DFT results

Within r²SCAN with spin–orbit coupling, Cs2TlCa2F7 [No. 139] is found to have a SOC-corrected r2SCAN band gap of 5.22 eV.
LuPaO4 [No. 123] was studied in r²SCAN with spin–orbit coupling, where its SOC-corrected r2SCAN band gap equals 2.43 eV.
Within r²SCAN with spin–orbit coupling, Tl2ZnGeTe4 [No. 121] is found to have a SOC-corrected r2SCAN band gap of 0.40 eV.
Within r²SCAN with spin–orbit coupling, SbOF [P21/c] is found to have a SOC-corrected r2SCAN band gap of 3.69 eV.